Calculated properties

According to HSE06-D3(BJ)//r2SCAN+rVV10, the etch step COF2(g) → COF (on 1 O and 1 Ti) + F (on 1 Ti) (COF2 breaking its C-F bond) on adsorbate-free anatase TiO₂(001) (lateral cell area of 1.28 nm²) (remark: not checked against measurements; a barrierless path may exist; a higher saddle may lie on the way; the path starts from an adduct; the saddle covers only a later part of the step; the surface is metastable, as it has a lower form) has an intrinsic activation energy (relative to the adsorbed reactant) of 0.71 eV and a TS energy relative to separated reactants of -1.92 eV.